First-principles data

Mg14ZnSi in P-6m2, neutral Mg vacancy (next to 10 Mg and 2 Zn), 32-atom cell, from the pure elements / DFT-PBEsol (remark: doubtful) / E_f: 0.7 eV
Ir3Si in I4/mcm, Rh substituting for Ir (13-fold site), 1 in 24 / DFT-PBEsol / substitution energy: -0.2 eV
thortveitite-type Sc2Ge2O7 in C2/m, Pd substituting for Ge, 1 in 6 / DFT-PBEsol (remark: doubtful: two programs disagree under PBEsol) / substitution energy: 5.9 eV
α′-Ga2S3 in Cc, no. 9, Sb_S (site 1 of 3), 1/24 substitution / B3PW91 / calculated energy separation between the highest filled and lowest empty states: 1.448 eV / total spin moment per cell: 1 Bohr magnetons / highest spin moment of any atom: 0.484 Bohr magnetons
AgFeZr2F11 in C2/m, Hf substituting for Zr, 1 in 4 / DFT-PBEsol / total spin moment per cell: 8 Bohr magnetons / highest spin moment of any atom: 3.507 Bohr magnetons
Ba4LaO5 in I4, no. 79 / HSEsol / calculated VBM–CBM gap: 0.0 eV
HfTaVC2 in R3m / MACE-MPA-0 (machine-learned potential) / C44: 65.89 GPa / Hill-averaged Poisson ratio: 0.311 / longitudinal sound velocity vl (polycrystalline): 5.505 km s⁻¹ / aggregate shear-wave velocity VS: 2.884 km s⁻¹ / Debye temperature derived from elastic moduli: 413.1 K
Sc2ZnGa in Fm-3m, (110) surface, 9.3 Å film / DFT-PBEsol / electron work function: 3.9 eV
MnTe2S6 in C2/m, no. 12 / DFT (LDA) (remark: doubtful: the moment doesn't fit the electron count, so bands are partly filled on this k-mesh) / highest spin moment of any atom: 2.602 Bohr magnetons
Mn3C2 in R-3c, no. 167 / PET-OMat-S (machine-learned potential) / C44: 109.7 GPa / Hill-averaged Poisson ratio: 0.296 / longitudinal sound velocity vl (polycrystalline): 6.829 km s⁻¹ / aggregate shear-wave velocity VS: 3.674 km s⁻¹ / Debye temperature derived from elastic moduli: 580.1 K
Ti7NbN8 in R-3m / DFT-r2SCAN / heat of formation: -1.8 eV atom⁻¹
Cd6Zn2Se5Te3 in P3m1, no. 156, Sb_Se (site 2 of 5), 1/15 substitution / AM05 (remark: doubtful) / calculated largest Eg near the Fermi energy: 0.213 eV
LaPd2Al4Si in P4/nmm, Ga substituting for Si, 1 in 4 / OFR2 / near-Fermi-level density of states (DOS, window half-width ≈ 0.4 eV): 0.375 states/eV per atom
LaInPo2 in Amm2, (010) surface, 8.9 Å film / vdW-DF / ionisation energy: 4.5 eV
SrSbO2Cl in Cmcm, no. 63 / SevenNet-0+D3(BJ) (machine-learned potential) (remark: without LO-TO splitting) / top zone-centre optical mode: 580 cm⁻¹
Hf4NbMoC2N4 in P1 / HISS+SOC / calculated VBM–CBM gap: 0.0 eV
ZrMo3S8 in Imm2, no. 44, P_S (site 2 of 4), 1/16 substitution / rVV10 / near-Fermi-level density of states (DOS, window half-width ≈ 0.4 eV): 0.374 states/eV per atom
Hf3TiN4 in Cmmm / DFT-PBEsol / near-Fermi-level density of states (DOS, window half-width ≈ 0.4 eV): 0.376 states/eV per atom
Y2Pt6Al, (001)-oriented film, approximately 12 Å thick, indexed in the unit cell of the ordered structure / DFT-HSE06 / near-Fermi-level density of states (DOS, window half-width ≈ 0.2 eV): 0.345 states/eV per atom
MgIrCoAl in F-43m, no. 216, Zn_Co, 1/8 substitution / PET-OMat-S (machine-learned potential) / substitution energy: 0.1 eV
Cs6Fe2O5 in Cm, no. 8, Ba_Cs (18-fold site), 1/12 substitution / DFT-r2SCAN (remark: doubtful: the moment doesn't fit the electron count, so bands are partly filled on this k-mesh) / total spin moment per cell: 0.567 Bohr magnetons / highest spin moment of any atom: 3.270 Bohr magnetons
CaPS3, sheet / N12-SX / ionisation energy: 7.6 eV
WO3 in P-421m, no. 113 / DFT-r2SCAN / unit-cell parameter a: 7.560 Å / cell parameter along the c axis: 3.903 Å
CuBSe2 in Pna21, (010) surface, 3.7 Å film / DFT-HSE06 / ionisation energy: 5.8 eV